Simulation summary

PBEsol on HSE06 geometries predicts that an O vacancy with added 2 H (charge +2; 6.0 Å into the amorphous In3GaZn2O8 from the interface; nearest its centre are In at 1.7 Å, O at 1.7 Å and In at 1.9 Å) in a stack of amorphous Al2O3/amorphous In3GaZn2O8 heterostructure (remark: atoms' shifts narrowly missed their lab check; one small model of the interface; includes a wider rearrangement of the stack; the passivant doesn't stay bonded at the defect) has a defect-induced initial-state In 3d core-level shift for one atom 1.7 Å from the defect center of 0.78 eV, a defect-induced initial-state O 1s core-level shift for one atom 1.7 Å from the defect center of 0.64 eV, a defect-induced initial-state In 3d core-level shift for one atom 1.9 Å from the defect center of 0.57 eV, a defect-induced initial-state O 1s core-level shift for one atom 2.5 Å from the defect center of 0.59 eV, a defect-induced initial-state In 3d core-level shift for one atom 2.9 Å from the defect center of 0.85 eV and a defect-induced initial-state O 1s core-level shift for one atom 2.9 Å from the defect center of 2.22 eV.